Simulation summary

orthorhombic InAl4P4As in Imm2, orthorhombic; hybrid DFT (HSE06); calculated minimum direct energy gap: 1.976 eV
triclinic Cu2HgSiS2TeSe in P1, triclinic; optPBE-vdW; calculated minimum direct energy gap: 0.233 eV